DFT results

## ordered CdSe0.5Te0.5 in P3m1, trigonal
r²SCAN results
cell volume per atom: 32.0 Å³ per atom